First-principles data

Task: estimate the PBEsol result for CaNbO3 (R3c).
Answer: volume 12 Å³ per atom

Q: What does PBEsol give for orthorhombic Lu₄Se₃O₄ (Amm2)?
A: The lowest optical phonon at the zone centre (negative if imaginary) is 35.18 cm⁻¹.

Q: What does r²SCAN give for SnCd3SSe3 (R3m) (at 1.5 GPa)?
A: The density of states within about 0.2 eV of the Fermi level is 0.103 states/eV per atom.

Q: What does r2SCAN+SOC give for tetragonal ordered Hf₀.₅Zr₁.₅Hg (P4mm)?
A: The density of states within about 0.2 eV of the Fermi level is 0.826 states/eV per atom.

Q: What does HSE06 give for monoclinic NbW₄Mo (C2/m) (under uniaxial strain of +3% in the [010] direction)?
A: The computed band gap is 0.0 eV.

Task: estimate the HSE06+D3 result for monoclinic HfSe₂I₂ (C2/m).
Answer: computed band gap 2.2 eV

Task: estimate the HSE06+D3(BJ) result for monoclinic HfSn₂S₄Se₂ (Cm).
Answer: mean electron mass 0.66 electron masses

Task: estimate the r²SCAN result for hexagonal ScMoC₂ (P6₃/mmc).
Answer: density of states within about 0.2 eV of the Fermi level 0.626 states/eV per atom

Q: What does r²SCAN give for cubic TiFe₄Pd (F4̄3m) (remark: doubtful)?
A: The density of states within about 0.2 eV of the Fermi level is 0.774 states/eV per atom, the spin polarisation near the Fermi level is -70.05 % and the largest spin moment on one atom is 2.723 μB.

Q: What does PBEsol+DMFT give for TcNiPdSe6 (P312)?
A: The computed band gap is 0.0 eV.

Q: What does PBEsol+DMFT give for V3Nb (P4/mmm)?
A: The largest lasting moment of a d shell in the paramagnet is 0.423 μB, the largest instantaneous moment of a d shell is 1.957 μB and the mass enhancement of the quasiparticles is 1.355.

Task: estimate the HSE06 result for HfV5 (P-3m1).
Answer: energy of formation 0.1 eV per atom

Q: What does PBEsol give for tetragonal InGa₂Al₂As₅ (I4̄m2) (under uniaxial strain of +3% in the [110] direction) (remark: without LO-TO splitting)?
A: The top optical phonon is 366 cm⁻¹.

Q: What does r2SCAN+SOC give for L21 NbCo₂Al (+1.6% biaxial strain parallel to (001), zero out-of-plane strain)?
A: The net moment is 0.5 μB per atom.
In the lab, unstrained NbCo2Al (Fm-3m) shows a saturation moment per atom of 0.338 μB (at 4.2 or 5 K).

Q: What does r²SCAN give for MgZnHg2S4 (I-42m)?
A: The mean electron mass is 0.15 electron masses.

Task: estimate the GFN1-xTB (tight binding) result for orthorhombic B₄P₂AsSb (Amm2) (remark: without LO-TO splitting).
Answer: top optical phonon 757 cm⁻¹

Task: estimate the LDA result for tetragonal MoCrN (P4/nmm).
Answer: density of states within about 0.2 eV of the Fermi level 0.544 states/eV per atom

Task: estimate the LDA result for Pd2CuAl (Fmmm).
Answer: density of states within about 0.4 eV of the Fermi level 0.264 states/eV per atom

Q: What does HSE06 give for orthorhombic Rb₂Pd₃Se₄ (Fmmm) (lattice fixed to that of Cs₂Pd₃Se₄)?
A: The computed band gap is 1.7 eV.

Q: What does HSE06 give for trigonal YSc₃In₂N₆ (P3m1) (biaxially strained by +3% in the (101̄0) plane)?
A: The lattice constant c is 16.35 Å, the density is 5.828 g/cm³, the mean distance to the nearest neighbour is 2.274 Å, the shortest distance from Y to its first shell of neighbours is 2.359 Å, the longest distance from Y to its first shell of neighbours is 2.413 Å and the strain normal to the (10-10) plane is -1.545 %.

Q: What does PET-MAD-S 1.6 (machine-learned potential) give for LN-type ZnTiO₃ (under uniaxial strain of -1.6% in the [11̄00] direction)?
A: The volume is 10 Å³ per atom.

Q: What does r²SCAN give for LiAlS2 (I-42d)?
A: The hole mass (harmonic mean over directions) is 0.758 m_e.

Q: What does r²SCAN give for HfNi5 (Cmmm) (-1.5% biaxial strain in the (100) plane)?
A: The energy relative to the unstrained cell is 4.180 meV/atom and the mean in-plane stress, positive in tension is -4.051 GPa.

Q: What does HSE06 give for triclinic TlTeS (P1) (biaxially strained by +2.25% in the (001) plane)?
A: The volume is 34 Å³ per atom.